First-principles data

Calculations on Ti on Ge(111) with r2SCAN with HSE06 band edges yield a barrier height ΦBn of 0.537 eV and a barrier height ΦBp of 0.115 eV. In experiments on Ti on Ge, the Schottky barrier for electrons is 0.56 eV (n-type).

With r2SCAN+rVV10, we obtain for the hexagonal YSF (10-10)/cubic SrTiO3 (110) interface a work per unit area to separate the interface into two free surfaces of 1.02 J m⁻², a shortest distance across the interface of 1.91 Å and an interface dipole Δ of 1.79 eV.

With HSE06 + spin-orbit coupling, we obtain for the AlSb0.125As0.875–ZnSe heterointerface, (110) orientation, at the in-plane lattice constant of GaAs (remark: this method failed a lab check: barrier for electrons) a conduction band offset Ec(second layer) − Ec(first layer) of -0.124 eV.

With r2SCAN+rVV10, we obtain for the hexagonal WB2 (10-12)/hexagonal WN (10-10) interface a work per unit area to separate the interface into two free surfaces of 2.08 J m⁻², a shortest distance across the interface of 2.10 Å and a work function of the film minus that of the substrate of -0.302 eV.

With r2SCAN+rVV10 with HSE06 band edges, we obtain for P63/mmc TaS2(0001) on I-42m NiSi3P4(101) (remark: this method failed a lab check: a barrier's change between two metals on one substrate) a barrier height ΦBn of 0.566 eV and a barrier height ΦBp of 0.346 eV.

Calculations on cubic SiC2N4 (110) deposited on tetragonal CuGaSe2 (110) with r2SCAN+rVV10 with HSE06 band edges yield a valence band offset Ev(film) − Ev(substrate) of -3.04 eV and a conduction band offset Ec(film) − Ec(substrate) of 1.16 eV.

Calculations on the hexagonal Mg (10-11)/tetragonal MgSiAs2 (100) interface, lattice match 3 with r2SCAN+rVV10 (remark: this method failed a lab check: work of separation) yield a work per unit area to separate the interface into two free surfaces of 1.23 J m⁻².

Calculations on the cubic GaP (110)/hexagonal LaSeF (10-10) interface with r2SCAN+rVV10 yield a work per unit area to separate the interface into two free surfaces of 0.521 J m⁻², a shortest distance across the interface of 1.91 Å and an interface dipole Δ of 1.04 eV.

With r2SCAN+rVV10 with HSE06 band edges, we obtain for I4/mmm Gd2BiO2(101) on P-3m1 HfS2(0001) (remark: this method failed a lab check: a barrier's change between two metals on one substrate; 4f levels left out) a barrier height ΦBn of 0.233 eV and a barrier height ΦBp of 1.61 eV.

With r²SCAN, we obtain for La8Bi5Te (space group I-4) a density ρ of 7.89 g/cm^3, an E_hull (compound itself excluded from the hull) of 53 meV per atom, a cohesive energy Ec of 4.40 eV per atom and a DOS at the Fermi level of 0.96 per eV per atom.

Calculations on monoclinic Ga2O3 (100) deposited on cubic SrS (100) with r2SCAN+rVV10 with HSE06 band edges yield a valence band offset Ev(film) − Ev(substrate) of -2.05 eV and a conduction band offset Ec(film) − Ec(substrate) of -1.30 eV.

With r2SCAN+rVV10, we obtain for the cubic CaF2 (110)/orthorhombic GdGaO3 (100) interface, lattice match 2 a work per unit area to separate the interface into two free surfaces of 1.30 J m⁻², a shortest distance across the interface of 2.21 Å and an interface dipole Δ of -0.706 eV.